- zinc blende cadmium telluride [F4̄3m, #216], nearest-neighbor In_Cd–Cl_Te pair, charge 0, atom: Cd with 1 Cl at 2.75 Å and 3 Te at 2.80 to 2.82 Å, 2.8 Å from the defect: PBEsol ΔSCF on r²SCAN geometries (remark: such values missed their lab check, which had only other elements) core-level Cd 3d binding-energy shift (relative to the perfect crystal) 0.25 eV